Computed values

LDA gives ScGe₂SbTe₅ (P3m1, trigonal) (remark: doubtful) an electron effective mass of 0.27 electron masses.

GGA-PBE predicts that Ge5SiN8 (R-3m) (-1.5% biaxial strain in the (0001) plane) has an electron effective mass of 0.40 electron masses.

vdW-DF-C09 gives SrCaSn₂O₆ (I4̄2m, tetragonal) an electron effective mass of 0.29 electron masses.

r²SCAN gives Cs₃AuS (P6₃/mmc, hexagonal) an electron effective mass of 0.60 electron masses.

PBEsol+D3(BJ) gives MgAl₂SiO₆ (P3̄m1, trigonal) ((0001) biaxial strain, ε∥ = +3%, ε⊥ = 0) an electron effective mass of 0.42 electron masses.

GGA-PBEsol gives Zr₃HfO₈ (Pmmm, orthorhombic) an electron effective mass of 0.79 electron masses.

LDA gives TiO₂ (titanium dioxide) (P3₁21, trigonal) an electron effective mass of 1.16 electron masses. Experimentally, TiO2 (anatase, I41/amd) has an electron mass of 1 m_e (approximate).

GGA-PBEsol predicts that HgZn₃S₃Se (P3m1, trigonal) (uniaxial [11̄00] strain of +2%) has an electron effective mass of 0.11 electron masses.

mBJ predicts that Ba₃Sn₂ (P4₃2₁2, tetragonal) (remark: doubtful: the k-points may have missed a band edge, or a crossing of bands) has an electron effective mass of 1.05 electron masses.

GGA-PBE gives WMo₃S₈ (Imm2, orthorhombic) (remark: doubtful) an electron effective mass of 0.59 electron masses.

LDA gives ilmenite sodium antimonate (+1% equibiaxial strain in (0001)) an electron effective mass of 0.37 electron masses.

r²SCAN+rVV10 gives Sn₂BiTaO₆ (Pmm2, orthorhombic) an electron effective mass of 0.62 electron masses.

GGA-PBE predicts that Al₄InN₅ (R3̄m, rhombohedral) has an electron effective mass of 0.48 electron masses.

GLLB-SC gives matlockite (PbFCl) (at a pressure of 6 GPa) an electron effective mass of 0.43 electron masses.

LDA predicts that Ga₄Al₃N₇ (R3m, rhombohedral) has an electron effective mass of 0.23 electron masses.

RPBE+U gives CdBeSSe (P3m1, trigonal) an electron effective mass of 0.17 electron masses.